First-principles data

According to HSE06 on r2SCAN geometries, an In atom (bonded to 6 O; 3.86 Å from the defect) at interstitial H (charge -1; as a hydroxyl; nearest metals Ga at 2.4 Å, In at 2.5 Å, Zn at 2.6 Å, In at 2.6 Å and Ga at 3.5 Å) in non-crystalline InGaZnO4 formed by cooling at 3 kelvin per picosecond (remark: such values missed their lab check, which had only other elements; a learned potential made the glass; metals trap two of the electrons, and in HSE06 such forms are almost never as stable as charge +1; includes a lasting rearrangement of the glass) has a QCC C_Q for In-115 of 342 MHz.
According to HSE06 on r2SCAN geometries, an In atom (bonded to 6 O; to 5 O without the defect; 2.04 Å from the defect) at an O vacancy holding one H (charge +1; as H on metal; the missing O was bonded to 3 In and 1 Zn; nearest metals In at 2.0 Å, In at 2.3 Å, In at 2.5 Å, Zn at 2.6 Å and Zn at 2.6 Å) in amorphous InZnO_x (In/Zn = 1/1) (remark: such values missed their lab check, which had only other elements; a learned potential made the glass) has a QCC C_Q for In-115 of -162 MHz.
At the LAK on r2SCAN geometries level, an In atom (bonded to 6 O; 3.84 Å from the defect) at an O vacancy (charge +2; the missing O was bonded to 3 In and 1 Zn; nearest metals Zn at 2.3 Å, In at 2.3 Å, In at 2.4 Å, In at 2.7 Å and Zn at 3.1 Å) in amorphous In-Ga-Zn oxide (In:Ga:Zn = 10:1:1) (remark: such values missed their lab check, which had only other elements; a learned potential made the glass) shows a QCC C_Q for In-115 of -245 MHz.
At the HSE06 on r2SCAN geometries level, an In atom (neighbours O at 2.06, 2.07, 2.12, 2.14 and 2.34 Å; nearest metal Ga at 3.19 Å; 2.56 Å from the defect) at interstitial H (charge +1; as a hydroxyl; nearest metals Ga at 2.4 Å, In at 2.6 Å, In at 2.6 Å, In at 2.9 Å and In at 3.2 Å) in amorphous In-Ga oxide (In:Ga = 1:1) (remark: such values missed their lab check, which had only other elements; a learned potential made the glass) shows a QCC C_Q for In-115 of -259 MHz and a η (EFG) of 0.53.
According to r2SCAN, an In atom (neighbours O at 2.16, 2.19, 2.20, 2.21 and 2.25 Å; H at 1.81 Å; nearest metal In at 3.24 Å; 1.81 Å from the defect) at interstitial H (charge -1; as H on metal; nearest metals In at 1.8 Å, In at 2.1 Å, In at 3.1 Å, In at 3.5 Å and In at 3.7 Å) in amorphous InGaO_x (In/Ga = 3/1) (remark: such values missed their lab check, which had only other elements; a learned potential made the glass; usually not the lowest form at this charge; the sign means little, as η is near 1) has a QCC C_Q for In-115 of -205 MHz and a η (EFG) of 0.96.
At the LAK on r2SCAN geometries level, an In atom (bonded to 5 O at 2.12 to 2.24 Å) in amorphous InZnO_x (In/Zn = 1/3) (defect-free quenched configuration #4) (remark: such values missed their lab check, which had only other elements; a learned potential made the glass; the sign means little, as η is near 1) shows a QCC C_Q for In-115 of -156 MHz.
According to HSE06 on r2SCAN geometries, an In atom (neighbours O at 2.07, 2.10, 2.13 and 2.22 Å; H at 1.94 Å; nearest metal In at 3.30 Å; 1.94 Å from the defect) at an O vacancy holding two H (charge +2; as one H on metal and a hydroxyl; the missing O was bonded to 4 In; nearest metals In at 2.0 Å, In at 2.1 Å, In at 2.7 Å, In at 2.8 Å and In at 3.8 Å) in amorphous form of In2O3 (remark: such values missed their lab check, which had only other elements; a learned potential made the glass) has a QCC C_Q for In-115 of 264 MHz and a η (EFG) of 0.72.
At the r2SCAN level, an In atom (bonded to 5 O; 2.14 Å from the defect) at an O vacancy holding one H (charge -1; as H on metal; the missing O was bonded to 2 In and 1 Ga; nearest metals In at 1.7 Å, In at 1.8 Å, In at 2.1 Å, In at 3.0 Å and In at 3.6 Å) in a-In–Ga–Zn–O with cation ratio In:Ga:Zn = 4:1:1 (remark: such values missed their lab check, which had only other elements; a learned potential made the glass; it may ionize in a larger cell; metals trap two of the electrons, and in HSE06 such forms are almost never as stable as charge +1) shows a QCC C_Q for In-115 of -201 MHz and a η (EFG) of 0.76.
According to r2SCAN, an In atom (bonded to 6 O; 3.48 Å from the defect) at an O vacancy (charge +2; the missing O was bonded to 3 In and 1 Zn; nearest metals Zn at 2.1 Å, In at 2.2 Å, In at 2.8 Å, In at 2.9 Å and Ga at 3.1 Å) in amorphous In-Ga-Zn oxide (In:Ga:Zn = 2:1:1) (remark: such values missed their lab check, which had only other elements; a learned potential made the glass; includes a lasting rearrangement of the glass) has a QCC C_Q for In-115 of -148 MHz and a η (EFG) of 0.63.
At the r2SCAN with semicore states level, an In atom (bonded to 6 O at 2.08 to 2.36 Å) in amorphous InGaO_x (In/Ga = 1/2) (defect-free quenched configuration #1) (remark: such values missed their lab check, which had only other elements; a learned potential made the glass; the sign means little, as η is near 1) shows a QCC C_Q for In-115 of -235 MHz.
At the LAK on r2SCAN geometries level, an In atom (bonded to 5 O; 3.90 Å from the defect) at interstitial H (charge -1; as H on metal; nearest metals In at 1.7 Å, In at 2.4 Å, In at 3.1 Å, Zn at 3.3 Å and Zn at 3.6 Å) in a-In–Ga–Zn–O with cation ratio In:Ga:Zn = 4:2:3 (remark: such values missed their lab check, which had only other elements; a learned potential made the glass; usually not the lowest form at this charge) shows a QCC C_Q for In-115 of -214 MHz.
At the LAK on r2SCAN geometries level, an In atom (bonded to 5 O; 3.96 Å from the defect) at interstitial H (charge -1; as H on metal; nearest metals Zn at 1.6 Å, Zn at 1.7 Å, Ga at 3.1 Å, In at 3.3 Å and In at 3.3 Å) in a-In–Ga–Zn–O with cation ratio In:Ga:Zn = 3:1:2 (remark: such values missed their lab check, which had only other elements; a learned potential made the glass; usually not the lowest form at this charge) shows a QCC C_Q for In-115 of 323 MHz.